Within PBE, a sheet of 1T-PtS2 (space group P-3m1) (1 layer) is found to have an ionization potential (IP) of 6.28 eV.